First-principles data

With rev-vdW-DF2//r2SCAN+rVV10, we obtain for the removal of one surface atom as InF3(g) on InP(110) slab, initially bare, with F surface coverage of 10.9 atoms per square nanometre (1.47 nm² surface cell) (remark: not checked against measurements; a rebuilt layer, which a real surface needn't reach; an upper bound) a removal energy (at the easiest site found, with any ligands taken from the surface) of 3.52 eV.
With a collision-limit estimate on ωB97M(2)//PBE0-D3(BJ), we obtain for the gas-phase reaction SiPh(OMe)3 → Si(OMe)3 + Ph (remark: not checked against measurements) a log10 of an upper bound on the high-pressure rate constant in s⁻¹ (200 °C) of -30.5, a log10 of an upper bound on the high-pressure rate constant in s⁻¹ (300 °C) of -21.7 and a log10 of an upper bound on the high-pressure rate constant in s⁻¹ (400 °C) of -15.5.